Simulation summary

HSE06 run on CoMg in Pm3̄m, no. 221 (remark: doubtful) finished: heat of formation = 0.0 eV/atom
HSE06 run on ZrZnAg in I4mm, no. 107 (remark: doubtful: it includes the strain energy of another functional's geometry) finished: heat of formation = -0.1 eV/atom
r2SCAN run on Sr₄ZrPb₃O₁₂ in P1̄, no. 2, -1.6% biaxial strain in the (010) plane finished: d_max from Sr to its first coordination shell = 2.908 Å, ε_⊥ (normal to the (010) plane) = 1.381 %
AM05 run on anti-ReO3 copper(I) nitride finished: lowest optical phonon frequency at Γ (imaginary shown as negative) = 89.99 1/cm